InGaF6 in R-3 by Boltzmann equation in the hybrid HSE06 (remark: relaxed again to a volume 9% larger than its try's) => off-diagonal share of the lattice thermal conductivity at 300 K in an HSE06 BTE calculation 9.03 %, κ_ph anisotropy ratio (max/min, 300 K, HSE06-BTE) 1.37, smallest principal value of the HSE06 BTE lattice thermal conductivity tensor at 300 K 3.56 W/mK, average frequency-normalised phonon broadening at 300 K at the HSE06 level 3.5 %, average lattice thermal conductivity at 300 K (HSE06) 4 W/mK
BaGa2Se6Si in P1 by Boltzmann equation in the hybrid HSE06 => off-diagonal share of the lattice thermal conductivity at 300 K in an HSE06 BTE calculation 18.19 %, κ_ph anisotropy ratio (max/min, 300 K, HSE06-BTE) 1.18, smallest principal value of the HSE06 BTE lattice thermal conductivity tensor at 300 K 0.54 W/mK, mean frequency-normalised phonon linewidth at 300 K from HSE06 Boltzmann transport 3.11 %, average lattice thermal conductivity at 300 K (HSE06) 0.584 W/mK
GaGeO3 in P-31m by Boltzmann equation in the hybrid HSE06 => off-diagonal share of the lattice thermal conductivity at 300 K in an HSE06 BTE calculation 1.62 %, κ_ph anisotropy ratio (max/min, 300 K, HSE06-BTE) 1.42, κ_L along the lowest-κ_L direction (HSE06, 300 K) 20.3 W/mK, mean frequency-normalised phonon linewidth at 300 K from HSE06 Boltzmann transport 1.29 %, average κ_L at 300 K (HSE06, BTE) 25.89 W/mK
CoCr2O4 spinel by Boltzmann equation in the hybrid HSE06 => off-diagonal share of the lattice thermal conductivity at 300 K in an HSE06 BTE calculation 1.12 %, mean frequency-normalised phonon linewidth at 300 K from HSE06 Boltzmann transport 0.45 %
Ca4GeO6 in R-3c by Boltzmann equation in the hybrid HSE06 => off-diagonal share of the lattice thermal conductivity at 300 K in an HSE06 BTE calculation 14.11 %, κ_ph anisotropy ratio (max/min, 300 K, HSE06-BTE) 1.50, κ_L along the lowest-κ_L direction (HSE06, 300 K) 4.16 W/mK, mean frequency-normalised phonon linewidth at 300 K from HSE06 Boltzmann transport 2.16 %, average κ_L at 300 K (HSE06, BTE) 4.86 W/mK
AgAlO2 in Pna21 by Boltzmann equation in the hybrid HSE06 => off-diagonal share of the lattice thermal conductivity at 300 K in an HSE06 BTE calculation 22.47 %, κ_ph anisotropy ratio (max/min, 300 K, HSE06-BTE) 1.19, κ_L along the lowest-κ_L direction (HSE06, 300 K) 1.97 W/mK, mean frequency-normalised phonon linewidth at 300 K from HSE06 Boltzmann transport 4.78 %, average κ_L at 300 K (HSE06, BTE) 2.20 W/mK
AlNaO2 in Pna21 by Boltzmann equation in the hybrid HSE06 => off-diagonal share of the lattice thermal conductivity at 300 K in an HSE06 BTE calculation 6.03 %, κ_ph anisotropy ratio (max/min, 300 K, HSE06-BTE) 1.35, smallest principal value of the HSE06 BTE lattice thermal conductivity tensor at 300 K 7.51 W/mK, mean frequency-normalised phonon linewidth at 300 K from HSE06 Boltzmann transport 1.81 %, average κ_L at 300 K (HSE06, BTE) 8.73 W/mK, average lattice thermal conductivity at 300 K for a grain size of 20 nm (HSE06) 3.52 W/mK
BaI2O6 in C2/c by Boltzmann equation in the hybrid HSE06 => off-diagonal share of the lattice thermal conductivity at 300 K in an HSE06 BTE calculation 24.31 %, κ_ph anisotropy ratio (max/min, 300 K, HSE06-BTE) 2.08, smallest principal value of the HSE06 BTE lattice thermal conductivity tensor at 300 K 0.66 W/mK, mean frequency-normalised phonon linewidth at 300 K from HSE06 Boltzmann transport 4.61 %, average lattice thermal conductivity at 300 K (HSE06) 1.03 W/mK
MgHgTe2 in R3m by Boltzmann equation in the hybrid HSE06 => off-diagonal share of the lattice thermal conductivity at 300 K in an HSE06 BTE calculation 3.00 %, κ_ph anisotropy ratio (max/min, 300 K, HSE06-BTE) 1.39, smallest principal value of the HSE06 BTE lattice thermal conductivity tensor at 300 K 2.01 W/mK, mean frequency-normalised phonon linewidth at 300 K from HSE06 Boltzmann transport 4.00 %, average lattice thermal conductivity at 300 K (HSE06) 2.5 W/mK
B2O5Pb2 in P1 by Boltzmann equation in the hybrid HSE06 => off-diagonal share of the lattice thermal conductivity at 300 K in an HSE06 BTE calculation 23.01 %, κ_ph anisotropy ratio (max/min, 300 K, HSE06-BTE) 1.54, κ_L along the lowest-κ_L direction (HSE06, 300 K) 0.94 W/mK, mean frequency-normalised phonon linewidth at 300 K from HSE06 Boltzmann transport 2.98 %, average κ_L at 300 K (HSE06, BTE) 1.18 W/mK
lambda-BLaO3 by Boltzmann equation in the hybrid HSE06 => off-diagonal share of the lattice thermal conductivity at 300 K in an HSE06 BTE calculation 10.34 %, κ_ph anisotropy ratio (max/min, 300 K, HSE06-BTE) 1.05, smallest principal value of the HSE06 BTE lattice thermal conductivity tensor at 300 K 3.17 W/mK, mean frequency-normalised phonon linewidth at 300 K from HSE06 Boltzmann transport 2.90 %, average lattice thermal conductivity at 300 K (HSE06) 3.3 W/mK
chalcopyrite BeGeP2 by Boltzmann equation in the hybrid HSE06 => off-diagonal share of the lattice thermal conductivity at 300 K in an HSE06 BTE calculation 0.33 %, κ_ph anisotropy ratio (max/min, 300 K, HSE06-BTE) 1.04, smallest principal value of the HSE06 BTE lattice thermal conductivity tensor at 300 K 69.78 W/mK, mean frequency-normalised phonon linewidth at 300 K from HSE06 Boltzmann transport 0.20 %, average lattice thermal conductivity at 300 K (HSE06) 70.8 W/mK
Ga5P3Te3 in Pmm2 by Boltzmann equation in the hybrid HSE06 => off-diagonal share of the lattice thermal conductivity at 300 K in an HSE06 BTE calculation 1.08 %, mean frequency-normalised phonon linewidth at 300 K from HSE06 Boltzmann transport 1.00 %
pseudowollastonite-type GeO3Sr in C2/c by Boltzmann equation in the hybrid HSE06 => off-diagonal share of the lattice thermal conductivity at 300 K in an HSE06 BTE calculation 24.42 %, ratio of the largest to the smallest principal lattice thermal conductivity at 300 K calculated with the HSE06 hybrid functional 1.45, κ_L along the lowest-κ_L direction (HSE06, 300 K) 1.42 W/mK, average frequency-normalised phonon broadening at 300 K at the HSE06 level 5.0 %, average κ_L at 300 K (HSE06, BTE) 1.65 W/mK